According to DFT (r2SCAN), cubic Sc2Ru3Sn5 [I-43m] has an electrons per atom (filled shells, Sn 5p) of 2.6 and a band centre from the Fermi level (filled shells, Sn 5p) of -2.88 eV.
At the hybrid DFT (HSE06) level, tetragonal Ba2LaUO6 [I4/m] shows a calculated least direct gap of 3.93 eV.
According to DFT (r2SCAN), monoclinic HfZr2Ni2Pd2P4 [Pm] has a sunlight absorbed by an opaque piece of 49 %, a daylight through a 10 nm film of 23 %, a width of hyperbolic range of 0.00 eV and a mean interband ε2 from 800 to 2500 nm of 24.
At the DFT (r2SCAN) level, NaAgAlF6 [P42nm] shows a formation energy of -2.8 eV per atom.
According to DFT (r2SCAN), tetragonal Zr3Co2Rh [P4/mmm] has a log moment slope with log volume of 1.43 and a hydrostatic bulk modulus of 148 GPa.
According to r2SCAN+U+rVV10, monoclinic MnGe2F6 [C2/c] has an electron density of states mass of 1.9 m_e, an effective density of conduction states at 300 K of 6.4e+19 per cm³, a distance to the next conduction band of its spin of 0.89 eV, a hole mass of 2.4 m_e, a hole density of states mass of 2.5 m_e and an effective density of valence states at 300 K of 1e+20 per cm³.
At the DFT (r2SCAN) level, orthorhombic Ru3PdGa4 [Pmmm] shows a nearest neighbours (Ru–Ga) of 2.55 Å and a nearest neighbours (Pd–Ga) of 2.60 Å.
At the r2SCAN+rVV10 level, Cs2As2Te5 [P-1] shows a quadrupole coupling size (As) of 79.6 MHz and a highest NQR line (As) of 43.3 MHz.